First-principles data

With GGA-PBE, we obtain for ordered Sn0.5Ge1.5SiN4 (Pm, no. 6) (+3% shear strain between [010] and [001]) a hole conductivity effective mass (directional harmonic mean) of 1.541 m_0, an E_strain of 1.964 meV atom⁻¹ and a shear component of the stress tensor of 1.597 GPa. With GGA-PBE, we obtain for ordered YSc1.5AlIn0.5N4 (Pmm2, no. 25) (+5.4% shear strain between [100] and [010]) a hole conductivity effective mass (directional harmonic mean) of 0.430 m_0, an E_strain of 15.26 meV atom⁻¹ and a shear component of the stress tensor of 7.610 GPa. With r²SCAN+rVV10, we obtain for W2Mo2Te5SSe2 (Cm) (+1.2% biaxial strain in the (100) plane) a hole conductivity effective mass (directional harmonic mean) of 1.135 m_0, an E_strain of 3.766 meV atom⁻¹ and a mean biaxial stress (tension positive) of 2.117 GPa. With GGA-PBEsol, we obtain for GeSnO4 (Cmmm) a hole conductivity effective mass (directional harmonic mean) of 1.340 m_0. Calculations on LaScB2O6 (R-3, no. 148) with DFT-LDA yield a hole conductivity effective mass (directional harmonic mean) of 1.810 m_0. With GGA-PBEsol, we obtain for ordered K0.5Li0.5TaO3 (R3, no. 146) (at 9 GPa) (remark: doubtful) a hole conductivity effective mass (directional harmonic mean) of 1.899 m_0. Calculations on MgScAlO4 (R3m) (on the lattice of CdScAlO4) with GGA-PBEsol yield a hole conductivity effective mass (directional harmonic mean) of 1.408 m_0. With mBJ, we obtain for ordered Sn0.2Ge0.8Se0.6Te0.4 (R3m, no. 160) a hole conductivity effective mass (directional harmonic mean) of 0.075 m_0. Calculations on ZrGeSi2O8 (C2) with GGA-PBE (remark: doubtful) yield a hole conductivity effective mass (directional harmonic mean) of 3.196 m_0. Calculations on Ga3Al3NAs5 (Pmm2, no. 25) (-1.6% biaxial strain in the (001) plane) with GGA-PBE yield a hole conductivity effective mass (directional harmonic mean) of 0.138 m_0, an E_strain of 4.176 meV atom⁻¹ and a mean biaxial stress (tension positive) of -1.992 GPa. Calculations on Ba2OsGaO6 (Fm-3m, no. 225) with r²SCAN (remark: not the ground state; doubtful) yield a hole conductivity effective mass (directional harmonic mean) of 1.842 m_0. Calculations on ordered Sc0.5In0.25Al0.25N (P2/m, no. 10) (+5.4% shear strain between [100] and [010]) with GGA-PBEsol yield a hole conductivity effective mass (directional harmonic mean) of 0.620 m_0, an E_strain of 13.14 meV atom⁻¹ and a shear component of the stress tensor of 7.157 GPa.